Computed values

formula & system & theory & remark & transition-state energy relative to the adsorbed state [eV] & transition-state level, with the zero of energy at the separated reactants [eV] \\
\hline
dried amorphous SiO2, with strained, exposed Si and 1.4 free OH per nm² & reaction PH3 → PH2* + H* (opening one of the surface's Si-O bonds), 1.45 nm² cell & rev-vdW-DF2//r2SCAN+rVV10 & r2SCAN+rVV10 missed its lab check on barriers; one patch of a glass that a learned potential made; the slab has a lower form & 1.01 & 0.40 \\